First-principles data

BaIrGe (space group P4/nmm, #129)
functional: r²SCAN
lowest optical phonon frequency at Γ (imaginary shown as negative): 64.50 cm^-1